Within r2SCAN+rVV10, an I atom (bonded to C, and to 3 Mo of the surface) of intact adsorbed EtI on clean Mo(110) (areal coverage of 0.89 per square nanometer) (remark: at best metastable, as a reacted form is lower) is found to have a r(I-C) of 2.32 Å, a distance from I to the nearest surface Mo atom of 2.80 Å, a maximum I–Mo bond distance to the substrate of 3.29 Å and a height h above the top non-H atom of the adsorbate-free slab of 2.4 Å.